Crystal; Symmetry; Case; Theory; Remark; Result; expt.
Y₃CeO₄; Amm2, orthorhombic; at a pressure of 15 GPa; PBE; -; "lattice constant a 3.611 Å; lattice constant b 7.266 Å; lattice constant c 10.32 Å; density 5.774 g/cm³; mean distance to the nearest neighbour 2.209 Å; mean distance from the Y site to its 4 nearest neighbours 2.211 Å"; -
Rb₃Bi; Fm3̄m, cubic; at a pressure of 2 GPa; PBEsol; -; "lattice constant a 8.522 Å; density 4.995 g/cm³; mean distance to the nearest neighbour 3.690 Å; mean distance from the Rb site to its 8 nearest neighbours 3.690 Å"; "Rb3Bi (BiF3 type, Fm-3m) at ambient pressure: a = 8.98 Å (high-temperature phase, above 503 K); Rb3Bi (cubic, Fm-3m) at ambient pressure: density 4.27 g/cm³ (X-ray density)"
LiAuClI; Pmm2; -; PBE+D3(BJ); doubtful; hole mass (harmonic mean over directions) 0.496 m_e; -
RuPt; P-6m2; -3% biaxial strain in the (11-20) plane; r²SCAN; -; "density of states within about 0.2 eV of the Fermi level 1.209 states/eV per atom; mean Fermi velocity 3.900 10⁵ m/s; energy relative to the unstrained cell 33.56 meV/atom; mean in-plane stress, positive in tension -11.34 GPa"; -
Ba3SrNb2O9; P-3m1; -; PBEsol; -; "lattice constant a 5.928 Å; lattice constant c 7.647 Å; density 5.918 g/cm³; mean distance to the nearest neighbour 2.166 Å"; -
NaSn3; Pm-3m; -; MACE-MPA-0 (machine-learned potential); -; "longitudinal speed of sound in a polycrystal 3.185 km/s; transverse speed of sound in a polycrystal 1.512 km/s; elastic Debye temperature 169.7 K"; -
ordered Na₀.₅Li₀.₅Se; P3m1, trigonal; -; PBEsol; -; "density 3.549 g/cm³; mean distance to the nearest neighbour 2.654 Å; lattice constant a 4.422 Å; lattice constant c 10.38 Å; mean distance from the Se site to its first shell of neighbours 2.458 Å"; -
TiWO₅; I4mm, tetragonal; at a pressure of 20 GPa; PBE; doubtful; shortest distance from O to its first shell of neighbours 1.732 Å; -
HfMoO₅; Cm, monoclinic; Cm ordering, 71% unlike pairs; PET-MAD-S 1.6 (machine-learned potential); -; bulk modulus 110 GPa; -
ordered Mg₀.₅Cd₀.₅Se₀.₂₅Te₀.₇₅; Cm, monoclinic; +1.6% [001] uniaxial strain; LAK; -; calculated band gap 1.9 eV; -
InAlB2N4; P-6m2; -; rev-vdW-DF2; -; volume 13 Å³/atom; -
YOs₂Si₂; I4/mmm, tetragonal; -; LDA; -; calculated band gap 0.0 eV; -